{"formula": "SiH2(NEt2)2 adsorbed on bare In0.5Ga0.5As(110)", "case": "molecularly adsorbed at 0.51 per nm²", "xc": "r²SCAN+rVV10", "remark": "the alloy is an ordered stand-in", "net Bader charge on the adsorbate [e]": 0.04, "vacuum level shift on adsorption [eV]": -0.76}
{"formula": "pristine (11-20) facet of AlN", "case": "reaction Ga(C2H5)3(g) → Ga(C2H5)2* + C2H5* (dissociative adsorption; Ga(C2H5)2 goes to the N atom and C2H5 to the Al atom) at two bonded surface atoms (bare Al and bare N), simulation box cross-sectional area: 1.07 nm2", "xc": "r²SCAN+rVV10", "remark": "charges from the smooth valence density", "total Bader charge of the atoms that came from the gas (at the transition state) [e]": -0.28, "total Bader charge of the atoms that came from the gas (with the products adsorbed) [e]": -0.30}
{"formula": "pristine (0001) facet of α-phase Al2O3", "case": "C atom (bonded to N and 3 C) of intact adsorbed Ta(NtBu)(NEt2)3, 0.73 nm⁻² coverage", "xc": "PBEsol ΔSCF on r²SCAN+rVV10 geometries", "remark": "not checked against measurements; partly dissociated, with a bond stretched by over 18%", "core-level C 1s binding-energy shift (relative to C bonded to N and 3 C in gaseous Ta(NtBu)(NEt2)3) [eV]": 0.66}
{"formula": "amorphous mixed oxide of indium, gallium and zinc in the atomic proportions 1:3:6", "case": "Ga atom (bonded to 4 O; 3.98 Å from the defect) at an O vacancy holding one H (charge +1; as H on metal; the missing O was bonded to 1 Ga and 3 Zn; nearest metals Zn at 1.6 Å, Ga at 2.3 Å, Zn at 2.5 Å, Ga at 3.0 Å and Zn at 3.2 Å)", "xc": "r2SCAN", "remark": "not checked against measurements; a learned potential made the glass; without the cell's charged background, about 0.2 eV higher per unit of positive charge; with the core hole its sign may differ", "initial-state Ga 1s binding-energy shift (relative to its element's mean in the defect-free film) [eV]": 0.22, "initial-state Ga 1s binding-energy shift (relative to the same atom without the defect) [eV]": -0.04}
{"formula": "HfZrO4", "sg": "Pc", "case": "N on O's site next to W on Hf's site, polar orthorhombic phase, Hf and Zr in alternate (001) planes, charge -1, spin 1, on the O site with 2 Hf and 2 Zr at a mean 2.19 Å, about C1 symmetry, nucleus: Zr with 7 O at 2.04 to 2.25 Å, 3.44 Å from the atom with the most spin", "xc": "HSE06", "net spin on the atom (in its Voronoi cell) [electrons]": 0.005, "net s spin on the atom (in its PAW sphere) [electrons]": 0.002, "net d spin on the atom (in its PAW sphere) [electrons]": 0.003}
{"formula": "a-InGaZnO4 obtained at a quenching rate of 270 K ps⁻¹", "case": "O atom (bonded to 1 In and 3 Zn; 3.48 Å from the defect) at two interstitial H from a split H2 (charge 0; as one H on metal and a hydroxyl; the metals nearest to either H are Zn at 1.7 Å, In at 2.1 Å, Zn at 2.5 Å, Zn at 2.5 Å and In at 2.7 Å)", "xc": "LAK on r²SCAN geometries", "remark": "such values missed their lab check; a learned potential made the glass", "quadrupole coupling C_Q of ¹⁷O [MHz]": 1.41}
{"formula": "a Si vacancy near the interface of SiO2 on Si0.5Ge0.5(001) strained to Si", "case": "2.2 Å into the Si0.5Ge0.5 from interface 1, at a site bonded to 2 Ge + 2 Si", "xc": "TASK", "remark": "one site in one model; the same calculation in HSE06 missed its lab check", "transition level above valence band of Si0.5Ge0.5 (-1/-2) [eV]": 0.54}
{"formula": "bare CoSi2(111), ending in a Si-Co-Si trilayer", "case": "ordered monolayer of the amine C12H27N (R-NH2 → RNH2*, R = dodecyl), 3.28 molecules/nm², 2 per cell", "xc": "r²SCAN+rVV10 on rev-vdW-DF2 geometries", "remark": "not checked against measurements", "reaction energy per molecule (from the uncoated surface and the gas, negative if favourable) [eV]": -1.90, "work function of the uncoated surface [eV]": 5.34}
{"formula": "Co(CO)3(NO)* → Co(CO)2(NO)* + CO* on CH3CH(CH2)CH3-precovered (2.2 nm⁻²) Al/Co-terminated CoAl(110)", "case": "slab area 0.91 × 10⁻¹⁴ cm² per cell", "xc": "harmonic transition-state theory on rev-vdW-DF2", "remark": "this method missed its lab check on clean surfaces' barriers; an adsorbed state may be short-lived; it may split as it lands; the saddle is mainly another motion than the bond's breaking; may be too fast, as any rise to the separated fragments isn't counted", "log10 of the forward rate constant in s⁻¹ (200 °C)": 12.6, "log10 of the forward rate constant in s⁻¹ (300 °C)": 12.6, "log10 of the forward rate constant in s⁻¹ (400 °C)": 12.7}
{"formula": "surface reaction SiH(CH3)3(ads) → SiH(CH3)2(ads) + CH3(ads) on Ru(0001) at an initial CH3 coverage of 5.9 nm⁻²", "case": "slab area 1.02 × 10⁻¹⁴ cm² per cell", "xc": "rev-vdW-DF2", "remark": "this method missed its lab check on clean surfaces' barriers; an adsorbed state may be short-lived; only an estimate, as no saddle converged", "activation barrier from the adsorbed reactant [eV]": 0.63}
{"formula": "Si3Ge (P-4m2) with In on 0.521% of the Si sites (1.9×10²⁰ cm⁻³)", "case": "ordered alloy, periodic array of neutral dopants, site beside 2 Si and 2 Ge, at the undoped r2SCAN lattice, site symmetry mm2, no spin-orbit coupling", "xc": "LAK on r²SCAN geometries", "remark": "not checked against measurements; another form is close in energy, and other methods may prefer it", "shift of the valence band edge on doping (aligned at the host's cores) [eV]": 0.087, "spectral weight kept by the valence band edge [%]": 77, "share of the valence band edge on In [%]": 4.5, "shift of the conduction band edge on doping (aligned at the host's cores) [eV]": 0.012, "spectral weight kept by the conduction band edge [%]": 99, "share of the conduction band edge on In [%]": 0.3}
{"formula": "β-Ga2O3", "sg": "C2/m", "case": "pair made of Fe on the Ga site and Ca on the Ga site, charge -1, spin 5/2, on the Ga site with 6 O at a mean 2.00 Å and the Ga site with 6 O at a mean 2.00 Å, about C1 symmetry, nucleus: Fe with 6 O at 1.88 to 2.13 Å, part of the defect and with the most spin", "xc": "PBEsol on HSE06 geometries", "remark": "transition-metal guests' couplings missed their lab check; the orbital term is left out, and may be large", "isotropic ⁵⁷Fe hyperfine coupling a [MHz]": -16.4, "axial ⁵⁷Fe hyperfine coupling b (A∥ = a + 2b) [MHz]": 0.13}